Calculated properties

PtAl, (001) surface slab, ≈10-Å-thick layer by GGA-PBE → density of states within about 0.2 eV of the Fermi level 0.297 states/eV per atom
CoTi, (110) surface slab, about 8 Å thick, with zirconium in place of the outermost titanium by revPBE → density of states within about 0.2 eV of the Fermi level 0.759 states/eV per atom
WMoSSe3 (Pmn21), two-dimensional structure, thickness 1 layer by r2SCAN+D3(BJ) → mean electron effective mass 0.43 m_e
AlSb (F-43m), (110) surface, 13.1 Å film by GGA-PBEsol → surface energy 0.63 J/m2